{"formula": "AlHf2VO8", "sg": "I-4", "xc": "GGA-PBE", "volume [Å³ per atom]": 10.4}
{"formula": "Ba2NbSnO6", "sg": "P4/mmm", "case": "-0.75% (001) biaxial strain", "xc": "GGA-PBE", "lattice parameter a [Å]": 4.170, "unit-cell edge length c [Å]": 8.525, "calculated density [g/cm³]": 6.522, "mean distance to the closest neighbouring atom [Å]": 2.225, "minimum first-shell distance around Nb [Å]": 1.972, "longest Nb–neighbour distance in the first coordination sphere [Å]": 2.085}
{"formula": "TaW2Mo", "sg": "P2/m", "xc": "r2SCAN meta-GGA", "volume [Å³ per atom]": 16.2}
{"formula": "NbWMo2Se8", "sg": "Pmm2", "case": "-0.8% (010) biaxial strain", "xc": "PBE+D3(BJ)", "remark": "doubtful", "D(E) averaged from about 0.4 eV below to about 0.4 eV above EF [states/eV per atom]": 0.268}
{"formula": "Pt2Pd2GeSi3", "sg": "Pm", "xc": "PET-OMat-S (machine-learned potential)", "remark": "without LO-TO splitting", "highest phonon wavenumber at q = 0 (without LO–TO splitting) [cm⁻¹]": 374}
{"formula": "In3P2As", "sg": "I-4m2", "xc": "MACE-MPA-0 (machine-learned potential)", "remark": "without LO-TO splitting", "highest phonon wavenumber at q = 0 (without LO–TO splitting) [cm⁻¹]": 313}
{"formula": "Ag2CeYSe4", "sg": "C2/m", "xc": "MACE-MPA-0 (machine-learned potential)", "formation energy per atom [eV per atom]": -1.15}
{"formula": "K2Se3", "sg": "Cmc2_1", "xc": "DFT-LDA", "remark": "without LO-TO splitting", "highest phonon wavenumber at q = 0 (without LO–TO splitting) [cm⁻¹]": 234}
{"formula": "ordered SnS1.25Se0.75", "sg": "P3m1", "case": "-3% (0001) biaxial strain", "xc": "PBE+D3(BJ)", "lattice parameter a [Å]": 3.613, "unit-cell edge length c [Å]": 24.13, "calculated density [g/cm³]": 5.306, "mean distance to the closest neighbouring atom [Å]": 2.601, "minimum first-shell distance around Sn [Å]": 2.565, "longest Sn–neighbour distance in the first coordination sphere [Å]": 2.669}
{"formula": "AuCuSn2", "sg": "P-3m1", "case": "-1.5% uniaxial strain parallel to [1-100]", "xc": "GGA-PBEsol", "D(E) averaged from about 0.2 eV below to about 0.2 eV above EF [states/eV per atom]": 0.323, "energy relative to the unstrained structure [meV per atom]": 0.641, "tension-positive uniaxial stress [GPa]": -0.775}
{"formula": "Ta2VN3", "sg": "P-6", "xc": "LAK", "formation energy per atom [eV per atom]": -1.18}
{"formula": "Na2CuCl3", "sg": "P-3m1", "xc": "optB88-vdW", "electron effective mass m* [m_0]": 0.37}
{"formula": "Zr5Al2C3", "sg": "R-3m", "case": "+1.6% (11-20) biaxial strain, out-of-plane dimension fixed", "xc": "AM05", "D(E) averaged from about 0.2 eV below to about 0.2 eV above EF [states/eV per atom]": 0.309}
{"formula": "Ag4PdCoSn2", "sg": "Pm", "xc": "SevenNet-l3i5 (machine-learned potential)", "formation energy per atom [eV per atom]": -0.02}
{"formula": "ordered InSe0.75S0.25", "sg": "P3m1", "xc": "PET-OMAD-S+D3(BJ) (machine-learned potential)", "formation energy per atom [eV per atom]": -0.46}
{"formula": "CaSrSn2O6", "sg": "P4/mmm", "case": "at 12 GPa", "xc": "GGA-PBEsol", "relative volume variation [%]": -6.273}